1. YSiS (space group P3m1), wavelength: 633, thickness: 10: r2SCAN, from the optical spectrum plasma energy of the free electrons 3.17 eV
2. Ba3Ir2O9 (space group R-3c), (01-12) surface: r2SCAN ionization potential 5.25 eV